DFT results

## HfO2 in non-crystalline form, one H2 molecule, at one cell's bottleneck, in a ring of 4 Hf and 4 O atoms, centred 1.8 Å from the nearest atom of the undisturbed glass, closest contact H to O 1.74 Å
transition-state theory on r2SCAN+rVV10 results
remark: not checked against measurements; a learned potential made the glass; for the intact gas, which may also react with the glass; uncertain by an order of magnitude or more; a real film may be far more permeable
log10 of the permeability in mol/(m s Pa) (that cell's, dilute gas, 25 °C): -42.8
log10 of the permeability in mol/(m s Pa) (that cell's, dilute gas, 200 °C): -32.1
log10 of the permeability in mol/(m s Pa) (that cell's, dilute gas, 400 °C): -26.7

## AlN in non-crystalline form, one He atom, at one cell's bottleneck, in a ring of 4 Al and 4 N atoms, centred 1.69 Å from the nearest atom of the undisturbed glass, closest contact He to Al 1.82 Å
transition-state theory on r2SCAN+rVV10 results
remark: not checked against measurements; a learned potential made the glass; uncertain by an order of magnitude or more; a real film may be far more permeable
log10 of the permeability in mol/(m s Pa) (that cell's, dilute gas, 25 °C): -51.4
log10 of the permeability in mol/(m s Pa) (that cell's, dilute gas, 200 °C): -37.4
log10 of the permeability in mol/(m s Pa) (that cell's, dilute gas, 400 °C): -30.3

## porous organosilicate glass (SiCOH) with a CH3:Si ratio of 2:3 (Si27C18O45H54 model), one CH4 molecule
transition-state theory on PBE0-D3(BJ) on r2SCAN+rVV10 geometries results
remark: not checked against measurements; the glass is a bond-switching model; uncertain by an order of magnitude or more; a real film may be far more permeable; in some cells a lower path may be missing, or the top is approximate, as no saddle converged, or one of the path's saddles is unconfirmed, so the barrier may be too low, or the gas only turns or shifts at the saddle, or what the saddle joins is unconfirmed
log10 of the permeability in mol/(m s Pa) (dilute gas, 25 °C, median over 5 cells): -11.6
log10 of the permeability in mol/(m s Pa) (dilute gas, 200 °C, median over 5 cells): -12.0
log10 of the permeability in mol/(m s Pa) (dilute gas, 400 °C, median over 5 cells): -12.2

## a-Si:H with C_H = 10 at.% (simulation cell: H12Si108), one NH3 molecule, at one cell's bottleneck, in a ring of 17 Si atoms, centred 0.81 Å from the nearest atom of the undisturbed glass, closest contact H to H 1.64 Å
transition-state theory on r2SCAN+rVV10 results
remark: not checked against measurements; a learned potential made the glass; may hold only below about 10^-5 Pa; for the intact gas, which may also react with the glass; uncertain by an order of magnitude or more; a real film may be far more permeable
log10 of the permeability in mol/(m s Pa) (that cell's, dilute gas, 25 °C): -35.4

## hydrogenated amorphous silicon carbonitride (SiCN:H) with 39% H (modelled as Si36N22C28H54), one Ne atom
transition-state theory on r2SCAN on r2SCAN+rVV10 geometries results
remark: not checked against measurements; the glass is a bond-switching model; uncertain by an order of magnitude or more; a real film may be far more permeable
log10 of the permeability in mol/(m s Pa) (dilute gas, 25 °C, median over 5 cells): -17.2
log10 of the permeability in mol/(m s Pa) (dilute gas, 200 °C, median over 5 cells): -15.8
log10 of the permeability in mol/(m s Pa) (dilute gas, 400 °C, median over 5 cells): -15.1

## silicon oxycarbide (amorphous, 9 at% C, 0 at% H, model formula Si42C10O64), one HCl molecule
transition-state theory on r2SCAN+rVV10 results
remark: not checked against measurements; the glass is a bond-switching model; may hold only below about 10^4 Pa; for the intact gas, which may also react with the glass; uncertain by an order of magnitude or more; a real film may be far more permeable; in some cells the top is approximate, as no saddle converged
log10 of the permeability in mol/(m s Pa) (dilute gas, 25 °C, median over 5 cells): -27.5

## fluorosilicate glass (SiOF) with 7% F (modelled as Si36F8O68), one H2 molecule
transition-state theory on r2SCAN on r2SCAN+rVV10 geometries results
remark: not checked against measurements; the glass is a bond-switching model; uncertain by an order of magnitude or more; a real film may be far more permeable
log10 of the permeability in mol/(m s Pa) (dilute gas, 25 °C, median over 5 cells): -18.8
log10 of the permeability in mol/(m s Pa) (dilute gas, 200 °C, median over 5 cells): -16.5
log10 of the permeability in mol/(m s Pa) (dilute gas, 400 °C, median over 5 cells): -15.3
log10 of the permeability in mol/(m s Pa) (dilute gas, 900 °C, median over 5 cells): -14.0

## Si2N2O in non-crystalline form, one H2O molecule, at one cell's bottleneck, in a ring of 7 Si, 5 N and 2 O atoms, centred 1.79 Å from the nearest atom of the undisturbed glass, closest contact H to O 1.42 Å
transition-state theory on r2SCAN+rVV10 results
remark: not checked against measurements; a learned potential made the glass; may hold only below about 10^2 Pa; for the intact gas, which may also react with the glass; uncertain by an order of magnitude or more; a real film may be far more permeable
log10 of the permeability in mol/(m s Pa) (that cell's, dilute gas, 25 °C): -63.4

## ZrO2 in non-crystalline form, one H2 molecule
transition-state theory on r2SCAN on r2SCAN+rVV10 geometries results
remark: not checked against measurements; a learned potential made the glass; for the intact gas, which may also react with the glass; uncertain by an order of magnitude or more; a real film may be far more permeable; in some cells the gas reacts beyond the saddle, or a lower path may be missing
log10 of the permeability in mol/(m s Pa) (dilute gas, 25 °C, median over 5 cells): -52.2
log10 of the permeability in mol/(m s Pa) (dilute gas, 200 °C, median over 5 cells): -38.0
log10 of the permeability in mol/(m s Pa) (dilute gas, 400 °C, median over 5 cells): -30.8

## HfSiO4 in non-crystalline form, one N2 molecule, at one cell's bottleneck, in a ring of 2 Hf, 6 Si and 8 O atoms, centred 1.5 Å from the nearest atom of the undisturbed glass, closest contact N to O 2.46 Å
transition-state theory on r2SCAN+rVV10 results
remark: not checked against measurements; a learned potential made the glass; bonds of the glass change; uncertain by an order of magnitude or more; a real film may be far more permeable
log10 of the permeability in mol/(m s Pa) (that cell's, dilute gas, 25 °C): -34.3
log10 of the permeability in mol/(m s Pa) (that cell's, dilute gas, 200 °C): -27.1
log10 of the permeability in mol/(m s Pa) (that cell's, dilute gas, 400 °C): -23.4
log10 of the permeability in mol/(m s Pa) (that cell's, dilute gas, 900 °C): -19.5

## Si30C10O55H30 supercell representing OSG (SiCOH) with 1 terminal methyl per 3 Si, one HCl molecule, at one cell's bottleneck, in a ring of 13 Si and 13 O atoms, centred 1.07 Å from the nearest atom of the undisturbed glass, closest contact H to O 1.76 Å
transition-state theory on r2SCAN+rVV10 results
remark: not checked against measurements; the glass is a bond-switching model; may hold only below about 10^5 Pa; one of the path's saddles is unconfirmed, so the barrier may be too low; the top is approximate, as no saddle converged; uncertain by an order of magnitude or more; a real film may be far more permeable
log10 of the permeability in mol/(m s Pa) (that cell's, dilute gas, 25 °C): -20.1

## amorphous SiCN:H with a hydrogen content of 21 at.% (simulation cell Si46N32C26H28), one CH4 molecule
transition-state theory on rev-vdW-DF2 on r2SCAN+rVV10 geometries results
remark: not checked against measurements; the glass is a bond-switching model; for the intact gas, which may also react with the glass; uncertain by an order of magnitude or more; a real film may be far more permeable
log10 of the permeability in mol/(m s Pa) (dilute gas, 25 °C, median over 5 cells): -69.6
log10 of the permeability in mol/(m s Pa) (dilute gas, 200 °C, median over 5 cells): -49.7
log10 of the permeability in mol/(m s Pa) (dilute gas, 400 °C, median over 5 cells): -39.6

## amorphous carbon hydrogenated to 36 at.% H (model composition C96H54), one Ne atom, at one cell's bottleneck, in a ring of 21 C atoms, centred 1.44 Å from the nearest atom of the undisturbed glass, closest contact Ne to H 1.91 Å
transition-state theory on r2SCAN+rVV10 results
remark: not checked against measurements; the glass is a bond-switching model; uncertain by an order of magnitude or more; a real film may be far more permeable
log10 of the permeability in mol/(m s Pa) (that cell's, dilute gas, 25 °C): -25.5
log10 of the permeability in mol/(m s Pa) (that cell's, dilute gas, 200 °C): -21.2
log10 of the permeability in mol/(m s Pa) (that cell's, dilute gas, 400 °C): -18.9

## SiO2 in non-crystalline form, one HF molecule
transition-state theory on PBE0-D3(BJ) on r2SCAN+rVV10 geometries results
remark: not checked against measurements; a learned potential made the glass; uncertain by an order of magnitude or more; a real film may be far more permeable; in some cells a lower path may be missing, or one of the path's saddles is unconfirmed, so the barrier may be too low
log10 of the permeability in mol/(m s Pa) (dilute gas, 200 °C, median over 5 cells): -16.8
log10 of the permeability in mol/(m s Pa) (dilute gas, 400 °C, median over 5 cells): -16.2
log10 of the permeability in mol/(m s Pa) (dilute gas, 900 °C, median over 5 cells): -15.5

## amorphous SiOCN containing 11 atomic percent hydrogen (modeled as Si40O40N18C10H14), one H2O molecule
transition-state theory on r2SCAN on r2SCAN+rVV10 geometries results
remark: not checked against measurements; the glass is a bond-switching model; for the intact gas, which may also react with the glass; uncertain by an order of magnitude or more; a real film may be far more permeable; in some cells the top is approximate, as no saddle converged
log10 of the permeability in mol/(m s Pa) (dilute gas, 200 °C, median over 5 cells): -18.5
log10 of the permeability in mol/(m s Pa) (dilute gas, 400 °C, median over 5 cells): -17.4

## B- and P-doped silica glass with B:P:Si = 3:2:14 (simulated as Si28B6P4O75), one CO2 molecule
transition-state theory on rev-vdW-DF2 on r2SCAN+rVV10 geometries results
remark: not checked against measurements; the glass is a bond-switching model; may hold only below about 10^4 Pa; uncertain by an order of magnitude or more; a real film may be far more permeable
log10 of the permeability in mol/(m s Pa) (dilute gas, 25 °C, median over 5 cells): -34.0